Crystal  System  Method  Remark  Arrhenius activation energy for reaction from the adsorbed state (250 °C) [eV]  log10 of the pre-exponential factor for the reaction from the adsorbed state in s⁻¹ at 250 °C  lg(k/s⁻¹) for the reaction starting from the adsorbed state, 250 °C  lg(rf / s⁻¹) per site, reverse reaction excluded, T = 250 °C
a-HfO₂ with a surface OH coverage of 6.7 per nm²  reaction [C4H9S]* + LaCp3 → C5H5* + [C4H9S]La(C5H5)2* (LaCp3 = tris(cyclopentadienyl)lanthanum) at a full inhibitor layer of butanethiol (bound by BuSH + OH* → C4H9S* + H2O; 3.3 per nm²), 1.19 nm² cell, gas at 10 Pa  transition-state theory on r2SCAN+rVV10  not checked against measurements; an unconfirmed saddle; one patch of a glass that a learned potential made; with estimated vibrations  1.26  13.1  1.0  -2.5